Calculated properties

According to r²SCAN, a Zn atom (bonded to 4 O; 2.98 Å from the defect) at interstitial H (charge -1; as a hydroxyl; nearest metals Ga at 2.3 Å, In at 2.6 Å, Zn at 3.0 Å, Ga at 3.1 Å and In at 3.1 Å) in amorphous InGaZnO4 of low density (4.75 g/cm³) (remark: such values missed their lab check; a learned potential made the glass; metals trap two of the electrons, and in HSE06 such forms are almost never as stable as charge +1) has a quadrupole coupling C_Q of ⁶⁷Zn of -17.0 MHz and a field-gradient asymmetry η of 0.29.